DFT results

Task: estimate the DFT (r2SCAN) result for HfN<sub>3</sub>Y<sub>2</sub> (space group No. 12).
Answer: electronic density of states near the Fermi level (within about 0.4 eV) 0.177 states/eV per atom

Task: estimate the r2SCAN+SOC result for BaPdSiZn (space group No. 160).
Answer: electronic density of states near the Fermi level (within about 0.4 eV) 0.515 states/eV per atom